{"formula": "clean Ru(0001) surface", "case": "surface Ru atom (bonded to 9 Ru, and to N of the adsorbate; 0.1 Å above the adsorbate-free surface's top heavy atom) beside reacted SiH2(NEt2)2 (split into C8H20N2Si (on Ru) and 2 × H (on Ru)), adsorbed at a surface density of 0.63 × 10¹⁴ per cm²", "xc": "r2SCAN+rVV10", "remark": "other products may be lower", "shortest Ru–Ru bond length [Å]": 2.61, "longest Ru-Ru bond distance [Å]": 2.76, "surface–adsorbate Ru–N bond length [Å]": 2.30}